DFT results

1. tetragonal V3S2 [I4/mmm], at 1.5 gigapascals: r2SCAN+D3(BJ) density of states N(E) averaged over approximately E_F ± 0.2 eV 0.653 states/eV per atom
2. rhombohedral Ir4As4Se3S [R3]: DFT (PBEsol) (remark: without LO-TO splitting) highest optical phonon frequency at Γ 347 cm^-1
3. SrMgGa4 [P-6m2]: r2SCAN meta-GGA V/N 21.2 Å³ per atom
4. tetragonal LaCuAuGe2 [I-4m2]: HSE06 hybrid DFT (remark: doubtful: it includes the strain energy of another functional's geometry) formation energy per atom -0.65 eV per atom